Computed values

mullite-type Mn2O5Y was studied in r²SCAN+U, where its E<sub>f</sub> equals -2.7 eV per atom.

orthorhombic Hf<sub>3</sub>RuRh<sub>4</sub> in Pbam, #55 was studied in r2SCAN meta-GGA, where its E<sub>f</sub> equals -0.9 eV per atom.

Within r2SCAN meta-GGA, triclinic Li<sub>2</sub>BiSe<sub>3</sub> in P-1, #2 is found to have an incompressibility of 18 GPa.

Within r2SCAN meta-GGA, B2 ZrZn is found to have a ħω_p (minimum over directions) of 1.87 eV, a largest plasma energy ħω_p along any direction of 1.87 eV, an ω<sub>p</sub>,a of 1.87 eV, an unscreened plasma frequency along b of 1.87 eV, an ω<sub>p</sub> (E ∥ c) of 1.87 eV and an RMS Fermi velocity v<sub>F</sub>,rms of 4.07 10⁵ m/s.